Calculated properties

BeSe (beryllium selenide) [No. 216], under [110] uniaxial tensile stress by PBEsol (remark: not checked against measurements) => engineering strain corresponding to the ideal tensile strength 27.5 %
TaC (tantalum carbide) [No. 225], under [110] uniaxial tensile stress by RPBE (remark: not checked against measurements; in r2SCAN an instability sets in before the peak) => engineering strain corresponding to the ideal tensile strength 35 %
HfS2 [P-3m1], 1T polytype, in tension along [10-10], other stresses relaxed by optB88-vdW (remark: not checked against measurements; in r2SCAN+rVV10 an instability sets in before the peak) => engineering strain corresponding to the ideal tensile strength 22.5 %
TiB2 (titanium diboride) [No. 191], AlB2 prototype, [10-10] tensile loading, all other stresses zero by r2SCAN (remark: not checked against measurements) => engineering strain corresponding to the ideal tensile strength 15 %
Pd2Si (palladium silicide) [No. 189], Fe2P prototype, [2-1-10] tensile loading, all other stresses zero by r2SCAN (remark: not checked against measurements) => engineering strain corresponding to the ideal tensile strength 14.3 %
CuI (copper(I) iodide) [No. 216], under [111] uniaxial tensile stress by PBEsol (remark: not checked against measurements; the functionals may not fail in the same way) => engineering strain corresponding to the ideal tensile strength 15.6 %
KTaO3 (potassium tantalate) [No. 221], cubic perovskite structure, stretched along [100] with the remaining stresses relaxed to zero by PBEsol (remark: not checked against measurements; in r2SCAN an instability sets in before the peak) => engineering strain corresponding to the ideal tensile strength 22.5 %
Ti5Si3 (pentatitanium trisilicide) [No. 193], Mn5Si3 prototype, [0001] tensile loading, all other stresses zero by r2SCAN (remark: not checked against measurements; run without spin, though a magnetic state lies lower at the highest stress; in r2SCAN an instability sets in before the peak) => engineering strain corresponding to the ideal tensile strength 22.5 %
CdTe (cadmium telluride) [No. 216], under [211] uniaxial tensile stress by r2SCAN (remark: not checked against measurements) => engineering strain corresponding to the ideal tensile strength 19 %
Hf (hafnium) [No. 194], under [10-10] uniaxial tensile stress by r2SCAN (remark: not checked against measurements; in r2SCAN an instability sets in before the peak) => engineering strain corresponding to the ideal tensile strength 22.5 %
HfB2 [P6/mmm], AlB2-type structure, in tension along [2-1-10], other stresses relaxed by RPBE (remark: not checked against measurements; in r2SCAN an instability sets in before the peak) => engineering strain corresponding to the ideal tensile strength 25 %